Calculated properties

At the r2SCAN meta-GGA level, CrCu3 (space group I4/mmm) (on the lattice of CrAl3) shows a bulk modulus B of 50 GPa.
According to PBEsol+DMFT, W3Cr3C2N4 (space group P3m1) (on the lattice of Nb3Cr3C2N4) has a computed E_g of 0.00 eV.
At the r²SCAN+D3(BJ) level, SO2 (space group P42/mbc) shows a computed E_g^dir of 4.897 eV.
According to r²SCAN+rVV10, Mn2WV2 (space group R-3m, rhombohedral) (on the lattice of V2WMo2) (remark: doubtful) has a magnetic moment per atom of 0.83 μB/atom.